{"compound": "ABC-type thermal ALD of Ru on Ru(0001) (A = RuH2(PF3)4, B = O3, C = H2)", "system": "doses: 10 Pa for 2 s then 100 Pa for 10 s then 100 Pa for 10 s, with 5 s purges", "method": "a mean-field microkinetic model on r2SCAN+rVV10//rev-vdW-DF2 (worse than guessing on published processes)", "remark": "this model missed its lab check; unlimited, CVD-like growth from an endless supply of gas, with solid Ru2P favoured", "net per-cycle Ru growth at 300 °C [atoms/nm²]": 0.43}
{"compound": "thermal ALD of RuSi using RuH2(PF3)4 followed by SiH2Cl2 on Ru/Si-terminated CsCl-type RuSi(110)", "system": "doses: 10 Pa for 2 s then 100 Pa for 10 s, with 5 s purges", "method": "a mean-field microkinetic model on r2SCAN+rVV10//rev-vdW-DF2 (worse than guessing on published processes)", "remark": "this model missed its lab check; growth from the precursor alone may be false; some by-products' volatility is assumed; unlimited, CVD-like growth from an endless supply of gas, off the film's composition; not yet steady", "net per-cycle Ru growth at 300 °C [atoms/nm²]": 1.3, "net per-cycle Si growth at 300 °C [atoms/nm²]": 1.9}